Computed values

formula & space group & system & method & remark & result \\
\hline
AgCu3Al12 & Fmmm & manganese-on-copper substitution (next to 4 Ag and 8 Al), on 1 of 6 sublattice sites & GGA-PBEsol & - & density of states within about 0.4 eV of the Fermi level 0.358 states/eV per atom; spin polarisation near the Fermi level -10.65 %; net spin moment of the cell 2.486 μB; largest spin moment on one atom 2.462 μB \\
ScNb2B4 & Immm & (010) facet, 5.0 Å thin film & HSE & - & work function 4.3 eV \\
In5As2Sb3 & C2/m & neutral vacancy on the indium sublattice (site 3 of 3), supercell size: 30 atoms & GGA-PBEsol & - & mean outward shift of the defect site's first shell of neighbours -0.399 Å; largest shift of a host atom 2.068 Å \\
HfZr2ZnO & Cmc2_1 & - & r²SCAN & - & mean distance from Hf to its 2 nearest neighbours 2.245 Å \\
Y2Rh3PdIn2 & P3m1 & neutral Pd interstitial, 32-atom cell, from the pure elements & PET-OMat-S (machine-learned potential) & - & formation energy -0.9 eV \\
PtAuCuIn & I-4m2 & (100) facet, 4.0 Å thin film & HSE & doubtful & density of states within about 0.2 eV of the Fermi level 0.247 states/eV per atom \\
Rb4AuICl2 & P2/m & oxygen-on-chlorine substitution (site 2 of 2), on 1 of 8 sublattice sites & HISS & - & calculated widest gap near the Fermi level 3.014 eV; calculated gap between filled and empty levels 3.014 eV; net spin moment of the cell 1 μB; largest spin moment on one atom 0.979 μB \\
WRh2Co & Ama2 & (100) facet, 8.5 Å thin film & r²SCAN & doubtful & work function 5.2 eV \\
MnAu2Al & P6_3/mmc & - & GGA-PBEsol & - & density of states within about 0.4 eV of the Fermi level 0.364 states/eV per atom; spin polarisation near the Fermi level -25.80 %; largest spin moment on one atom 4.078 μB \\
CsRbCaCl4 & - & (100) film, about 8 Å thick, with Ba for the outermost Ca & HSE & - & calculated band gap 5.6 eV \\
WMo2STe3Se2 & Cm & - & r2SCAN+rVV10 & - & mean distance from Se to its 3 nearest neighbours 2.535 Å; mean distance from Te to its 3 nearest neighbours 2.722 Å \\
Ge3Si & P3m1 & - & HSE & - & calculated widest gap near the Fermi level 0.701 eV; calculated gap between filled and empty levels 0.701 eV \\
MnFe2PdNi2 & P4/mmm & (110) facet, 5.5 Å thin film & BEEF-vdW & - & density of states within about 0.2 eV of the Fermi level 0.776 states/eV per atom; spin polarisation near the Fermi level -58.14 %; largest spin moment on one atom 3.907 μB \\
Fe4Al3Si & P4/mmm & (110) facet, 6.0 Å thin film & r²SCAN & - & net magnetic moment 0.9 μB per atom \\
wurtzite InN & P63mc & Li substituting for In, 1 in 18 & GGA-PBEsol & doubtful & net spin moment of the cell 0.147 μB; largest spin moment on one atom 0.036 μB \\
Ti2Co3Si & P6_3/mmc & (10-10) facet, 12.4 Å thin film & r²SCAN & - & calculated band gap 0.0 eV \\